When the sulfur–vacancy complex (S_O–Va_O) in wurtzite ZnO in No. 186 (charge state 0, Cs symmetry) is calculated with r2SCAN, the average distance between the defect S atom and 4 neighboring Zn atoms is 2.257 Å and the net μ_spin is 0 μ_B.